DFT results

When intermetallic Y₂Mg₂Cu₃ [C2/m, No. 12] is calculated with r²SCAN, the Fermi-level DOS projected onto Y 4d orbitals (per eV per Y atom) is 1.02 and the Fermi-level DOS projected onto Cu 3d orbitals (per eV per Cu atom) is 0.075.
We ran r²SCAN on intermetallic Y₈Sn₅Bi [I4̄, No. 82] and found that its ΔE_f is -0.90 eV atom⁻¹.
We ran r²SCAN on intermetallic MgGa₁₄Sn [Amm2, No. 38] and found that its theoretical band gap with SOC is 0.00 eV.
We ran r2SCAN+rVV10 on C₂₂H₂₈Br₂N₄O₂PdS₂ [P1̄, No. 2] and found that its per-atom electron population of the occupied C(2p) states is 2.8, its band center ε_2p − E_VBM of occupied C states is -4.91 eV, its per-atom electron population of the occupied O(2p) states is 4.6, its band center ε_2p − E_VBM of occupied O states is -3.66 eV, its per-atom electron population of the occupied S(3p) states is 4.2 and its band center ε_3p − E_VBM of occupied S states is -2.26 eV.
When La2Mg2Ru [I4/mmm] is calculated with r²SCAN, the electric field gradient V_zz at La is -6.51 ×10²¹ V/m², the quadrupole asymmetry parameter for lanthanum is 0.00, the absolute value of the nuclear quadrupole coupling constant of lanthanum is 32.4 MHz, the maximum lanthanum nuclear quadrupole resonance (NQR) frequency is 6.94 MHz, the electric field gradient V_zz at Mg is 0.31 ×10²¹ V/m² and the quadrupole asymmetry parameter for magnesium is 0.00.
We ran r²SCAN on intermetallic ScZrFe₁₀ [Pmmm, No. 47] and found that its Drude plasma frequency is 4.24 eV, its RMS Fermi velocity is 4.40 ×10⁵ m/s, its ρλ is 13.6 ×10⁻¹⁶ Ω m², its smallest principal plasma frequency is 3.85 eV, its plasma frequency along the direction where it is highest is 4.72 eV and its product of resistivity and electron mean free path along the most favourable axis is 10.4 ×10⁻¹⁶ Ω m².
When Cl9 P2 Rb3 [P3̄m1, No. 164] is calculated with r2SCAN+rVV10, the per-atom electron population of the occupied Rb(4p) states is 6.0, the band center ε_4p − E_VBM of occupied Rb states is -10.41 eV, the per-atom electron population of the occupied P(3p) states is 2.3, the per-atom electron population of the occupied Cl(3p) states is 5.4 and the band center ε_3p − E_VBM of occupied Cl states is -3.34 eV.
When intermetallic SrAu₄Ga₂Al [R3̄m, No. 166] is calculated with r²SCAN, the average QTAIM atomic volume of Sr is 19.4 Å3, the average QTAIM atomic volume of Au is 25.4 Å3, the average QTAIM atomic volume of Ga is 17.1 Å3 and the average QTAIM atomic volume of Al is 6.2 Å3.